Relaxed structures from a DFT study of the etch step *TiCl + HCl(g) → *TiCl-Cl + H (on 1 O) (HCl splitting its H-Cl bond; once the site has reacted with 1 HCl) on bare anatase TiO2(001)

They can include metastable forms and reference structures, such as a clean host or a free molecule. Learned potentials proposed many of the starting structures, and made any amorphous part.

A slab (ClHO72Ti36), relaxed in r2SCAN+rVV10 with the first 54 atoms held:
110
Lattice="11.3252 0 0 0 11.3252 0 0 0 25" pbc="T T F"
O 3.769 2.027 6
O 7.544 2.027 6
O 11.319 2.027 6
O 3.769 5.802 6
O 7.544 5.802 6
O 11.319 5.802 6
O 3.769 9.577 6
O 7.544 9.577 6
O 11.319 9.577 6
Ti 3.769 3.681 6.552
Ti 7.544 3.681 6.552
Ti 11.319 3.681 6.552
Ti 3.769 7.456 6.552
Ti 7.544 7.456 6.552
Ti 11.319 7.456 6.552
Ti 3.769 11.231 6.552
Ti 7.544 11.231 6.552
Ti 11.319 11.231 6.552
O 1.882 0.134 6.915
O 5.657 0.134 6.915
O 9.432 0.134 6.915
O 1.882 3.909 6.915
O 5.657 3.909 6.915
O 9.432 3.909 6.915
O 1.882 7.684 6.915
O 5.657 7.684 6.915
O 9.432 7.684 6.915
O 3.769 3.637 8.476
O 7.544 3.637 8.476
O 11.319 3.637 8.476
O 3.769 7.412 8.476
O 7.544 7.412 8.476
O 11.319 7.412 8.476
O 3.769 11.187 8.476
O 7.544 11.187 8.476
O 11.319 11.187 8.476
Ti 1.881 3.761 8.87
Ti 5.657 3.761 8.87
Ti 9.432 3.761 8.87
Ti 1.881 7.536 8.87
Ti 5.657 7.536 8.87
Ti 9.432 7.536 8.87
Ti 1.881 11.311 8.87
Ti 5.657 11.311 8.87
Ti 9.432 11.311 8.87
O 1.881 1.839 9.29
O 5.657 1.839 9.29
O 9.432 1.839 9.29
O 1.881 5.614 9.29
O 5.657 5.614 9.29
O 9.432 5.614 9.29
O 1.881 9.389 9.29
O 5.657 9.389 9.29
O 9.432 9.389 9.29
O 1.811 3.727 10.872
O 5.66 3.723 10.861
O 9.507 3.727 10.871
O 1.904 7.505 10.851
O 5.659 7.497 10.859
O 9.414 7.504 10.851
O 1.921 11.278 10.852
O 5.659 11.287 10.861
O 9.398 11.278 10.852
Ti 1.922 9.409 11.242
Ti 9.396 9.41 11.243
Ti 1.842 1.864 11.28
Ti 5.659 1.879 11.299
Ti 9.476 1.866 11.281
Ti 1.844 5.636 11.289
Ti 5.659 5.647 11.289
Ti 9.474 5.638 11.289
Ti 5.659 9.428 11.266
O 11.321 9.346 11.597
O 11.321 1.663 11.677
O 3.749 1.786 11.695
O 7.569 1.786 11.695
O 3.762 5.51 11.68
O 7.556 5.51 11.68
O 11.321 5.676 11.702
O 3.787 9.299 11.656
O 7.53 9.3 11.656
O 5.659 1.985 13.249
O 1.867 5.811 13.242
O 5.659 5.774 13.246
O 9.451 5.811 13.242
O 1.89 9.524 13.186
O 9.427 9.524 13.186
O 5.659 9.579 13.229
O 1.812 1.977 13.267
O 9.506 1.978 13.268
Ti 11.321 9.444 13.476
Ti 3.75 1.79 13.603
Ti 7.567 1.79 13.603
Ti 3.758 5.551 13.589
Ti 7.56 5.551 13.59
Ti 3.78 9.341 13.59
Ti 7.538 9.341 13.59
Ti 11.321 1.52 13.712
Ti 11.322 6.098 13.728
O 3.743 0.125 14.131
O 7.574 0.125 14.131
O 3.743 3.885 14.118
O 7.575 3.885 14.118
O 3.777 7.691 14.133
O 7.539 7.691 14.133
O 11.321 11.172 14.172
O 11.322 7.82 14.258
O 11.322 5.219 15.246
H 11.323 4.284 15.536
Cl 0 2.322 15.857

A slab (Cl2H2O72Ti36), relaxed in r2SCAN+rVV10 with the first 54 atoms held:
112
Lattice="11.3252 0 0 0 11.3252 0 0 0 25" pbc="T T F"
O 3.769 2.027 6
O 7.544 2.027 6
O 11.319 2.027 6
O 3.769 5.802 6
O 7.544 5.802 6
O 11.319 5.802 6
O 3.769 9.577 6
O 7.544 9.577 6
O 11.319 9.577 6
Ti 3.769 3.681 6.552
Ti 7.544 3.681 6.552
Ti 11.319 3.681 6.552
Ti 3.769 7.456 6.552
Ti 7.544 7.456 6.552
Ti 11.319 7.456 6.552
Ti 3.769 11.231 6.552
Ti 7.544 11.231 6.552
Ti 11.319 11.231 6.552
O 1.882 0.134 6.915
O 5.657 0.134 6.915
O 9.432 0.134 6.915
O 1.882 3.909 6.915
O 5.657 3.909 6.915
O 9.432 3.909 6.915
O 1.882 7.684 6.915
O 5.657 7.684 6.915
O 9.432 7.684 6.915
O 3.769 3.637 8.476
O 7.544 3.637 8.476
O 11.319 3.637 8.476
O 3.769 7.412 8.476
O 7.544 7.412 8.476
O 11.319 7.412 8.476
O 3.769 11.187 8.476
O 7.544 11.187 8.476
O 11.319 11.187 8.476
Ti 1.881 3.761 8.87
Ti 5.657 3.761 8.87
Ti 9.432 3.761 8.87
Ti 1.881 7.536 8.87
Ti 5.657 7.536 8.87
Ti 9.432 7.536 8.87
Ti 1.881 11.311 8.87
Ti 5.657 11.311 8.87
Ti 9.432 11.311 8.87
O 1.881 1.839 9.29
O 5.657 1.839 9.29
O 9.432 1.839 9.29
O 1.881 5.614 9.29
O 5.657 5.614 9.29
O 9.432 5.614 9.29
O 1.881 9.389 9.29
O 5.657 9.389 9.29
O 9.432 9.389 9.29
O 9.424 7.525 10.793
O 1.827 3.708 10.872
O 5.687 3.709 10.874
O 9.458 3.718 10.884
O 1.901 7.498 10.859
O 5.648 7.496 10.857
O 1.898 11.29 10.858
O 5.66 11.29 10.861
O 9.413 11.278 10.858
Ti 1.914 9.406 11.243
Ti 5.644 9.405 11.25
Ti 9.416 9.401 11.232
Ti 1.855 1.866 11.297
Ti 5.7 1.869 11.306
Ti 9.415 1.873 11.282
Ti 1.854 5.628 11.293
Ti 5.709 5.63 11.314
Ti 9.415 5.659 11.271
O 0.002 9.298 11.616
O 3.773 9.308 11.641
O 7.537 9.276 11.633
O 7.565 1.748 11.73
O 11.3 1.688 11.721
O 3.763 1.797 11.742
O 3.761 5.481 11.681
O 7.56 5.549 11.678
O 11.317 5.6 11.67
O 9.46 6.306 13.07
O 5.65 5.837 13.238
O 9.439 9.471 13.18
O 1.89 9.563 13.183
O 5.647 9.563 13.192
O 9.439 1.949 13.322
O 1.796 1.994 13.328
O 5.726 1.961 13.319
O 1.857 5.802 13.255
Ti 0.002 9.409 13.505
Ti 3.773 1.813 13.634
Ti 3.775 5.552 13.574
Ti 11.285 6.112 13.605
Ti 3.771 9.355 13.587
Ti 7.535 9.4 13.551
Ti 11.301 1.538 13.663
Ti 7.559 1.556 13.74
Ti 7.589 6.094 13.691
O 3.771 3.876 14.11
O 3.757 7.711 14.12
O 7.571 11.208 14.142
O 11.312 11.201 14.125
O 3.757 0.145 14.156
O 0.077 7.817 14.318
O 7.491 7.877 14.413
O 10.835 4.815 14.747
O 7.984 4.911 14.766
H 9.866 4.73 14.926
Cl 7.791 2.241 15.979
H 9.532 2.21 16.014
Cl 10.963 2.159 16.072

A slab (Cl2H2O72Ti36), relaxed in r2SCAN+rVV10 with the first 54 atoms held:
112
Lattice="11.3252 0 0 0 11.3252 0 0 0 25" pbc="T T F"
O 3.769 2.027 6
O 7.544 2.027 6
O 11.319 2.027 6
O 3.769 5.802 6
O 7.544 5.802 6
O 11.319 5.802 6
O 3.769 9.577 6
O 7.544 9.577 6
O 11.319 9.577 6
Ti 3.769 3.681 6.552
Ti 7.544 3.681 6.552
Ti 11.319 3.681 6.552
Ti 3.769 7.456 6.552
Ti 7.544 7.456 6.552
Ti 11.319 7.456 6.552
Ti 3.769 11.231 6.552
Ti 7.544 11.231 6.552
Ti 11.319 11.231 6.552
O 1.882 0.134 6.915
O 5.657 0.134 6.915
O 9.432 0.134 6.915
O 1.882 3.909 6.915
O 5.657 3.909 6.915
O 9.432 3.909 6.915
O 1.882 7.684 6.915
O 5.657 7.684 6.915
O 9.432 7.684 6.915
O 3.769 3.637 8.476
O 7.544 3.637 8.476
O 11.319 3.637 8.476
O 3.769 7.412 8.476
O 7.544 7.412 8.476
O 11.319 7.412 8.476
O 3.769 11.187 8.476
O 7.544 11.187 8.476
O 11.319 11.187 8.476
Ti 1.881 3.761 8.87
Ti 5.657 3.761 8.87
Ti 9.432 3.761 8.87
Ti 1.881 7.536 8.87
Ti 5.657 7.536 8.87
Ti 9.432 7.536 8.87
Ti 1.881 11.311 8.87
Ti 5.657 11.311 8.87
Ti 9.432 11.311 8.87
O 1.881 1.839 9.29
O 5.657 1.839 9.29
O 9.432 1.839 9.29
O 1.881 5.614 9.29
O 5.657 5.614 9.29
O 9.432 5.614 9.29
O 1.881 9.389 9.29
O 5.657 9.389 9.29
O 9.432 9.389 9.29
O 9.44 7.506 10.847
O 1.811 3.724 10.873
O 5.644 3.726 10.855
O 9.517 3.729 10.864
O 1.912 7.515 10.854
O 5.62 7.499 10.855
O 1.91 11.275 10.856
O 5.723 11.287 10.875
O 9.338 11.279 10.868
Ti 9.355 9.403 11.25
Ti 1.835 1.861 11.296
Ti 5.703 1.87 11.312
Ti 9.435 1.855 11.295
Ti 1.848 5.636 11.276
Ti 5.618 5.635 11.256
Ti 9.507 5.624 11.254
Ti 1.922 9.413 11.262
Ti 5.694 9.422 11.27
O 7.554 5.556 11.61
O 11.3 9.372 11.622
O 11.308 1.668 11.688
O 3.757 1.771 11.702
O 7.57 1.914 11.731
O 3.745 5.51 11.665
O 0.01 5.685 11.68
O 7.527 9.225 11.662
O 3.805 9.343 11.686
O 5.648 5.721 13.198
O 9.461 5.748 13.201
O 1.865 5.805 13.237
O 1.884 9.496 13.207
O 9.361 9.473 13.222
O 1.815 1.949 13.274
O 5.673 2.014 13.254
O 9.483 2.009 13.276
O 5.728 9.525 13.271
Ti 7.558 5.648 13.476
Ti 11.306 9.434 13.485
Ti 3.764 1.774 13.594
Ti 3.748 5.544 13.588
Ti 3.8 9.338 13.603
Ti 11.304 1.524 13.713
Ti 7.563 2.296 13.736
Ti 0 6.075 13.719
Ti 7.538 9.058 13.707
O 3.777 0.095 14.104
O 3.732 3.882 14.106
O 3.797 7.675 14.118
O 7.569 4.017 14.249
O 7.531 7.386 14.152
O 11.29 7.795 14.243
O 11.267 11.166 14.15
O 7.551 1.409 15.243
O 11.316 5.194 15.229
H 11.321 4.266 15.544
H 7.573 0.484 15.561
Cl 7.603 9.843 15.845
Cl 0.025 2.308 15.855

A slab (Cl2H2O72Ti36), relaxed in r2SCAN+rVV10 with the first 54 atoms held:
112
Lattice="11.3252 0 0 0 11.3252 0 0 0 25" pbc="T T F"
O 3.769 2.027 6
O 7.544 2.027 6
O 11.319 2.027 6
O 3.769 5.802 6
O 7.544 5.802 6
O 11.319 5.802 6
O 3.769 9.577 6
O 7.544 9.577 6
O 11.319 9.577 6
Ti 3.769 3.681 6.552
Ti 7.544 3.681 6.552
Ti 11.319 3.681 6.552
Ti 3.769 7.456 6.552
Ti 7.544 7.456 6.552
Ti 11.319 7.456 6.552
Ti 3.769 11.231 6.552
Ti 7.544 11.231 6.552
Ti 11.319 11.231 6.552
O 1.882 0.134 6.915
O 5.657 0.134 6.915
O 9.432 0.134 6.915
O 1.882 3.909 6.915
O 5.657 3.909 6.915
O 9.432 3.909 6.915
O 1.882 7.684 6.915
O 5.657 7.684 6.915
O 9.432 7.684 6.915
O 3.769 3.637 8.476
O 7.544 3.637 8.476
O 11.319 3.637 8.476
O 3.769 7.412 8.476
O 7.544 7.412 8.476
O 11.319 7.412 8.476
O 3.769 11.187 8.476
O 7.544 11.187 8.476
O 11.319 11.187 8.476
Ti 1.881 3.761 8.87
Ti 5.657 3.761 8.87
Ti 9.432 3.761 8.87
Ti 1.881 7.536 8.87
Ti 5.657 7.536 8.87
Ti 9.432 7.536 8.87
Ti 1.881 11.311 8.87
Ti 5.657 11.311 8.87
Ti 9.432 11.311 8.87
O 1.881 1.839 9.29
O 5.657 1.839 9.29
O 9.432 1.839 9.29
O 1.881 5.614 9.29
O 5.657 5.614 9.29
O 9.432 5.614 9.29
O 1.881 9.389 9.29
O 5.657 9.389 9.29
O 9.432 9.389 9.29
O 9.434 7.525 10.796
O 1.815 3.71 10.871
O 5.686 3.714 10.874
O 9.476 3.72 10.885
O 1.895 7.498 10.861
O 5.653 7.495 10.859
O 1.916 11.286 10.854
O 5.671 11.288 10.86
O 9.384 11.277 10.856
Ti 1.914 9.408 11.244
Ti 9.415 9.404 11.234
Ti 1.876 1.865 11.288
Ti 5.713 1.865 11.308
Ti 9.386 1.876 11.28
Ti 1.857 5.629 11.294
Ti 5.719 5.626 11.316
Ti 9.415 5.661 11.273
Ti 5.649 9.404 11.251
O 0.003 9.324 11.622
O 3.774 9.304 11.644
O 7.538 9.274 11.639
O 11.294 1.624 11.699
O 3.76 1.798 11.724
O 7.57 1.781 11.734
O 3.762 5.485 11.685
O 7.568 5.552 11.686
O 11.322 5.603 11.684
O 9.47 6.301 13.079
O 5.656 5.831 13.246
O 9.445 9.474 13.182
O 1.887 9.579 13.188
O 5.648 9.58 13.195
O 5.707 1.919 13.283
O 1.794 2.006 13.292
O 9.449 1.966 13.34
O 1.857 5.794 13.267
Ti 0.003 9.422 13.515
Ti 11.296 1.529 13.588
Ti 3.78 1.813 13.624
Ti 3.782 5.548 13.575
Ti 11.288 6.096 13.611
Ti 3.773 9.362 13.586
Ti 7.535 9.421 13.559
Ti 7.597 6.117 13.711
Ti 7.552 1.566 13.811
O 3.773 3.868 14.106
O 3.757 7.719 14.122
O 3.734 0.149 14.163
O 7.605 11.2 14.177
O 11.3 11.218 14.191
O 0.081 7.814 14.305
O 7.496 7.896 14.424
O 10.842 4.754 14.74
O 8.016 4.979 14.819
H 9.866 4.704 14.915
Cl 7.44 2.314 15.9
Cl 0.035 2.353 16.081
H 0.071 1.139 16.513

A slab (Cl2H2O72Ti36), relaxed in r2SCAN+rVV10 with the first 54 atoms held:
112
Lattice="11.3252 0 0 0 11.3252 0 0 0 25" pbc="T T F"
O 3.769 2.027 6
O 7.544 2.027 6
O 11.319 2.027 6
O 3.769 5.802 6
O 7.544 5.802 6
O 11.319 5.802 6
O 3.769 9.577 6
O 7.544 9.577 6
O 11.319 9.577 6
Ti 3.769 3.681 6.552
Ti 7.544 3.681 6.552
Ti 11.319 3.681 6.552
Ti 3.769 7.456 6.552
Ti 7.544 7.456 6.552
Ti 11.319 7.456 6.552
Ti 3.769 11.231 6.552
Ti 7.544 11.231 6.552
Ti 11.319 11.231 6.552
O 1.882 0.134 6.915
O 5.657 0.134 6.915
O 9.432 0.134 6.915
O 1.882 3.909 6.915
O 5.657 3.909 6.915
O 9.432 3.909 6.915
O 1.882 7.684 6.915
O 5.657 7.684 6.915
O 9.432 7.684 6.915
O 3.769 3.637 8.476
O 7.544 3.637 8.476
O 11.319 3.637 8.476
O 3.769 7.412 8.476
O 7.544 7.412 8.476
O 11.319 7.412 8.476
O 3.769 11.187 8.476
O 7.544 11.187 8.476
O 11.319 11.187 8.476
Ti 1.881 3.761 8.87
Ti 5.657 3.761 8.87
Ti 9.432 3.761 8.87
Ti 1.881 7.536 8.87
Ti 5.657 7.536 8.87
Ti 9.432 7.536 8.87
Ti 1.881 11.311 8.87
Ti 5.657 11.311 8.87
Ti 9.432 11.311 8.87
O 1.881 1.839 9.29
O 5.657 1.839 9.29
O 9.432 1.839 9.29
O 1.881 5.614 9.29
O 5.657 5.614 9.29
O 9.432 5.614 9.29
O 1.881 9.389 9.29
O 5.657 9.389 9.29
O 9.432 9.389 9.29
O 9.435 7.525 10.796
O 1.817 3.71 10.872
O 5.687 3.714 10.874
O 9.479 3.72 10.885
O 1.898 7.498 10.861
O 5.655 7.495 10.859
O 1.919 11.286 10.854
O 5.672 11.288 10.86
O 9.387 11.277 10.857
Ti 1.916 9.409 11.244
Ti 9.417 9.403 11.233
Ti 1.878 1.866 11.289
Ti 5.715 1.866 11.308
Ti 9.388 1.875 11.28
Ti 1.86 5.63 11.294
Ti 5.721 5.626 11.316
Ti 9.417 5.66 11.273
Ti 5.651 9.404 11.251
O 0.006 9.323 11.621
O 3.777 9.305 11.645
O 7.539 9.274 11.638
O 11.296 1.624 11.7
O 3.761 1.796 11.725
O 7.572 1.781 11.732
O 3.764 5.486 11.685
O 7.57 5.55 11.685
O -0.001 5.606 11.684
O 9.47 6.3 13.079
O 5.658 5.833 13.245
O 9.447 9.473 13.181
O 1.889 9.579 13.188
O 5.65 9.581 13.195
O 5.709 1.918 13.284
O 1.795 2.006 13.295
O 9.45 1.965 13.339
O 1.86 5.796 13.267
Ti 0.005 9.422 13.514
Ti 11.297 1.528 13.591
Ti 3.782 1.812 13.625
Ti 3.783 5.55 13.575
Ti 11.291 6.097 13.609
Ti 3.775 9.363 13.586
Ti 7.537 9.42 13.559
Ti 7.599 6.115 13.71
Ti 7.554 1.566 13.812
O 3.779 3.871 14.108
O 3.758 7.719 14.122
O 3.738 0.149 14.163
O 7.607 11.199 14.178
O 11.302 11.218 14.191
O 0.082 7.814 14.304
O 7.497 7.896 14.424
O 10.845 4.757 14.74
O 8.016 4.977 14.818
H 9.87 4.708 14.919
Cl 7.443 2.309 15.903
Cl 0.001 2.361 16.081
H 11.302 1.159 16.546
